Computed values

Calculations on Ni2PtMn (#123) with MACE-MPA-0 (machine-learned potential) yield an elastic constant C44 of 131.8 GPa, a Voigt-Reuss-Hill Poisson ratio ν_VRH of 0.283, a polycrystalline longitudinal sound velocity of 5.340 km/s, a transverse elastic wave velocity in the polycrystal of 2.936 km/s and an elastic Debye temperature θD of 415.9 K.

With MACE-MPA-0 (machine-learned potential), we obtain for ZrHfCN (#119) an elastic constant C44 of 174.2 GPa, a Voigt-Reuss-Hill Poisson ratio ν_VRH of 0.226, a polycrystalline longitudinal sound velocity of 7.277 km/s, a transverse elastic wave velocity in the polycrystal of 4.331 km/s and an elastic Debye temperature θD of 618.9 K.

Calculations on SrIrO6I (#149) with SevenNet-l3i5 (machine-learned potential) yield an elastic constant C44 of 33.38 GPa, a Voigt-Reuss-Hill Poisson ratio ν_VRH of 0.334, a polycrystalline longitudinal sound velocity of 4.533 km/s, a transverse elastic wave velocity in the polycrystal of 2.261 km/s and an elastic Debye temperature θD of 305.0 K.

With DFT-PBEsol, we obtain for Cr2MoFe (#225) (remark: not the ground state) an elastic constant C44 of 119.3 GPa, a largest on-site spin moment of 1.875 Bohr magnetons, a Voigt-Reuss-Hill Poisson ratio ν_VRH of 0.313, a polycrystalline longitudinal sound velocity of 6.660 km/s, a transverse elastic wave velocity in the polycrystal of 3.472 km/s and an elastic Debye temperature θD of 503.0 K.